DFT results

Formula; System; Method; Remark; Result
hydroxylated monoclinic HfO2(-111), with 2.3 terminal OH and 2.3 bridging OH per nm²; "reaction O-H* + O-WF5* → (O)2WF4* + HF (later ligand exchange; following O-H* + WF6 → O-WF5* + HF; the grafted W is bonded to two O of the surface), 1.31 nm² cell"; r2SCAN+rVV10; charges from the smooth valence density; "net Bader charge of the reacting O at the TS -1.27 e; net Bader charge of the reacting H at the TS 0.74 e; net Bader charge of the reacting W at the TS 3.19 e; net Bader charge of the reacting F at the TS -0.80 e"
dried amorphous SiO2, with strained, exposed Si and 1.4 free OH per nm²; reaction O-H* + SiH3(NiPr2) → O-SiH3* + HNiPr2 (first ligand exchange), 1.45 nm² cell; r2SCAN+rVV10; "one patch of a glass that a learned potential made; charges from the smooth valence density"; "net Bader charge of the reacting O at the TS -1.54 e; net Bader charge of the reacting H at the TS 0.55 e; net Bader charge of the reacting Si at the TS 2.70 e; net Bader charge of the reacting N at the TS -1.40 e"